[RPBE] silicon at the Σ27 (115)[1-10] symmetric tilt grain boundary in fcc Cu, 1.0 solute atoms/nm² (remark: the same calculation in r2SCAN missed its lab check; may depend on the cell's size): lowest segregation energy E_seg,min with respect to the most stable solute site in bulk Cu (negative if bound) = -0.11 eV